DFT results

Formula & Case & Theory & Remark & E_seg,min (from a bulk Cu substitutional site, negative if bound) [eV] \\
\hline
F at the Σ13 (431)[-111] symmetric tilt grain boundary in fcc Cu & one solute atom per 0.98 nm² & r²SCAN & this method missed its lab check & -1.35 \\